SmTbMn2O6 (space group Pmn21) was studied in r²SCAN+U+rVV10, where its density equals 7.43 g/cm³ and its energy above competing phases equals 1 meV/atom.
TlSrF$_5$ (space group P4/mmm) was studied in DFT-HSE06, where its calculated least direct gap equals 3.52 eV.